Simulation summary

| crystal | symmetry | method | me* in the ab plane [m_e] | electron mass parallel to the c-axis [m_e] |
|---|---|---|---|---|
| K3Be2PaO6 | P-3m1 | r2SCAN | 6.0 | 7.8 |